DFT-PBE run on cubic BSb, Si_B, substitution level 1/16 finished: substitution energy = 1.20 eV
DFT (r2SCAN) run on ordered Zr₀.₅Ti₀.₅PtSi (No. 31), Ga_Si (next to 4 Pt, 3 Ti and 2 Zr), substitution level 1/8 finished: substitution energy = 0.74 eV
DFT-PBE run on Na₂PdC₂ (No. 164), P_C, substitution level 1/12 (remark: doubtful: it includes the strain energy of another functional's geometry) finished: substitution energy = 0.65 eV
DFT-PBE run on Ga₂AlN₃ (No. 71), Cd_Ga, substitution level 1/10 (remark: doubtful: it includes the strain energy of another functional's geometry) finished: substitution energy = 3.11 eV
DFT-PBEsol run on Pt₃PdSi₄ (No. 6), Ni_Pt (site 2 of 3), substitution level 1/12 finished: substitution energy = 0.34 eV
r²SCAN+rVV10 run on TiSi₃O₈ (No. 71), P_O (site 2 of 3), substitution level 1/24 (remark: doubtful: it includes the strain energy of another functional's geometry) finished: substitution energy = 9.53 eV
PBE+D3(BJ) run on 1T-PtSe2 (P-3m1), Sb substituting for Se, 1 in 18 finished: substitution energy = -0.07 eV
PET-OMat-S (machine-learned potential) run on MoSi2-type Ti₂Zn (No. 139), Cu_Zn, substitution level 1/9 finished: substitution energy = 0.18 eV
DFT-PBE run on Sc₂InN₃ (No. 164), C_N (next to 3 In and 3 Sc), substitution level 1/12 finished: substitution energy = 3.25 eV
DFT-PBEsol run on B2NP (Cm), O substituting for N (site 1 of 3), 1 in 8 (remark: doubtful: it includes the strain energy of another functional's geometry) finished: substitution energy = -1.19 eV
DFT (r2SCAN) run on Ag2Ga2TeSe3 (Fmm2), Pb substituting for Ga, 1 in 8 finished: substitution energy = 1.05 eV
DFT (r2SCAN) run on alpha-GeTe (R3m), Sb substituting for Te, 1 in 16 (remark: doubtful: it includes the strain energy of another functional's geometry) finished: substitution energy = 0.73 eV
DFT-PBEsol run on TiTaSi₄ (No. 22), As_Si (14-fold site), substitution level 1/24 finished: substitution energy = 0.49 eV
PBE+D3(BJ) run on LiZnSb (Cmc21), In substituting for Zn, 1 in 8 (remark: doubtful: it includes the strain energy of another functional's geometry) finished: substitution energy = 1.00 eV
DFT-PBE run on SrSi2 (P4132), Ni substituting for Si, 1 in 16 (remark: doubtful: it includes the strain energy of another functional's geometry) finished: substitution energy = -0.38 eV
DFT (r2SCAN) run on β-Y2Si2O7 (C2/m), Sb substituting for Si, 1 in 6 (remark: doubtful: it includes the strain energy of another functional's geometry) finished: substitution energy = 6.66 eV